Calculated properties

Task: estimate the RPBE//r²SCAN+rVV10 result for the reaction Sn(NH2)3* + F* → Sn vacancy + SnF(NH2)3(g) at a top Sn atom (originally bonded to 6 F) on (001) SnF₄ (surface unit cell of 1.65 nm²) (remark: not checked against measurements).
Answer: etch product desorption energy 2.87 eV

Task: estimate the r²SCAN+rVV10 result for the reaction Zn(SMe2)2* + 2 Cl* → Zn vacancy + ZnCl2(SMe2)2(g) at a top Zn atom (originally bonded to 4 Cl) on (100) crystal face of the δ form of ZnCl₂ (surface unit cell of 1.82 nm²) (remark: not checked against measurements; a state may be metastable).
Answer: etch product desorption energy 1.84 eV

Task: estimate the rev-vdW-DF2//r²SCAN+rVV10 result for the reaction Al(acnac)2* + F* → Al vacancy + AlF(acnac)2(g) (acnac = 4-iminopent-2-en-2-olate) at a top Al atom (originally bonded to 6 F) on 6-fold site of α-AlF₃(01-12) (surface unit cell of 1.92 nm²) (remark: not checked against measurements; a state may be metastable).
Answer: etch product desorption energy 4.78 eV

Q: What does HSE06-D3(BJ)//r²SCAN+rVV10 give for the reaction Al(DME)* + 3 F* → Al vacancy + AlF3(DME)(g) (DME = 1,2-dimethoxyethane) at a top Al atom (originally bonded to 3 F and 3 O) on fluorinated α-Al2O3(0001), with 10.2 F per nm² (in a rebuilt form of the surface, 1.37 nm² cell) (remark: not checked against measurements; a state may be metastable; the surface has many rebuilt forms, and lower ones may exist)?
A: The etch product desorption energy is 5.33 eV.

Task: estimate the ωB97M-V//r²SCAN+rVV10 result for the reaction HfH4* → Hf vacancy + HfH4(g) at a top Hf atom (originally bonded to 6 F; already out on the surface, 6.3 Å from its lattice site) on fluorinated m-HfO₂(-111) with 18.3 F/nm² (after surface restructuring, in a cell of 1.31 nm²) (remark: not checked against measurements; the last uptake includes an O atom's return to its site; the surface has many rebuilt forms, and lower ones may exist; the surface is metastable, as it has a lower form).
Answer: etch product desorption energy 3.71 eV

Q: What does rev-vdW-DF2//r²SCAN+rVV10 give for the reaction Mg(CH3)2* → Mg vacancy + Mg(CH3)2(g) at a top Mg atom (originally bonded to 3 O and 3 F) on fluorinated MgO(111), with 13.1 F per nm² (surface unit cell of 1.22 nm²) (remark: not checked against measurements)?
A: The etch product desorption energy is 4.11 eV.

Task: estimate the rev-vdW-DF2//r²SCAN+rVV10 result for the reaction La(C2H5)2* + Cl* → La vacancy + LaCl(C2H5)2(g) at a top La atom (originally bonded to 8 Cl) on (10-10) LaCl₃ (surface unit cell of 1.96 nm²) (remark: not checked against measurements).
Answer: etch product desorption energy 4.07 eV

Task: estimate the RPBE//r²SCAN+rVV10 result for the reaction Cu(PMe3)* + Cl* → Cu vacancy + CuCl(PMe3)(g) at a top Cu atom (originally bonded to 3 Cl) on (110) CuCl (surface unit cell of 1.60 nm²) (remark: not checked against measurements; the whole slab distorted, so it may not be the real surface).
Answer: etch product desorption energy 0.12 eV